formula & space group & system & method & result \\
\hline
C11b Cr2Al & I4/mmm & +1.6% biaxial strain in the (110) plane & GGA-PBEsol & lowest zone-centre optic mode frequency (negative when imaginary) 206.8 cm-1 \\
SrMgZn$_2$Ge$_2$ (strontium magnesium zinc germanide) & P-3m1 & -2.4% (0001) biaxial strain & GGA-PBEsol & lowest zone-centre optic mode frequency (negative when imaginary) 49.06 cm-1 \\
intermetallic MoSn$_2$ & I4/mcm & - & PET-OMAD-S (machine-learned potential) & lowest zone-centre optic mode frequency (negative when imaginary) 103.1 cm-1 \\
intermetallic Pt$_3$Cd & Pm-3m & in the Pt$_3$In lattice & GGA-PBEsol & lowest zone-centre optic mode frequency (negative when imaginary) 112.3 cm-1; EPC constant λ 0.426; electron mean free path at 300 K 6.657 nm \\
Pb$_5$SSe$_3$Te & I4mm & - & PET-OMat-S (machine-learned potential) & lowest zone-centre optic mode frequency (negative when imaginary) -52.10 cm-1 \\
Mg2HgPb & Fm-3m & - & DFT-LDA & lowest zone-centre optic mode frequency (negative when imaginary) 55.75 cm-1 \\
CsIF & I4/mmm & - & GGA-PBEsol & lowest zone-centre optic mode frequency (negative when imaginary) 31.64 cm-1; mean clamped-ion dielectric constant 3.247; zero-frequency electronic refractive index (directional average) 1.802 \\
intermetallic BaZn$_2$PtAu & I4mm & - & GGA-PBEsol & lowest zone-centre optic mode frequency (negative when imaginary) 58.44 cm-1; e-ph resistivity at 300 K (I ∥ ab) 18.69 μΩ·cm; 300 K lattice-scattering resistivity along c 21.66 μΩ·cm; EPC constant λ 0.448; electron mean free path at 300 K 7.389 nm \\
BaCaAuAs (barium calcium gold arsenide) & F-43m & - & SevenNet-l3i5 (machine-learned potential) & lowest zone-centre optic mode frequency (negative when imaginary) 53.34 cm-1 \\
Te$_4$Bi$_3$AsSe$_2$ & Cm & - & r2SCAN+D3(BJ) & lowest zone-centre optic mode frequency (negative when imaginary) 31.78 cm-1 \\
half-Heusler ZrRuTe & - & - & N12 & lowest zone-centre optic mode frequency (negative when imaginary) 188.6 cm-1; Δn (n$_e$ − n$_o$) 0.000 \\
intermetallic TiIr$_2$Ga & Fm-3m & - & GGA-PBEsol & lowest zone-centre optic mode frequency (negative when imaginary) -42.16 cm-1 \\
W2RuNi & P4/mmm & - & GGA-PBEsol & lowest zone-centre optic mode frequency (negative when imaginary) 111.7 cm-1; e-ph resistivity at 300 K (I ∥ ab) 13.12 μΩ·cm; 300 K lattice-scattering resistivity along c 14.02 μΩ·cm; EPC constant λ 0.423; electron mean free path at 300 K 7.728 nm \\
MgCd$_2$S$_3$ (magnesium cadmium sulfide) & P3m1 & +1.2% (0001) biaxial strain & GGA-PBEsol & lowest zone-centre optic mode frequency (negative when imaginary) 40.90 cm-1; average lattice thermal conductivity at 300 K 10.67 W/(m·K); 300 K lattice thermal conductivity (LTC) transverse to the c axis 11.89 W/(m·K); c-axis component of the lattice thermal conductivity tensor at 300 K 8.244 W/(m·K); average κ$_L$ at 300 K (isotopically pure) 11.03 W/(m·K) \\
BaLuO$_6$Br & P312 & - & r²SCAN & lowest zone-centre optic mode frequency (negative when imaginary) 37.61 cm-1; mean clamped-ion dielectric constant 3.561; zero-frequency electronic refractive index (directional average) 1.887 \\
MgSiSe$_3$ & R-3 & - & GGA-PBEsol & lowest zone-centre optic mode frequency (negative when imaginary) 100.3 cm-1 \\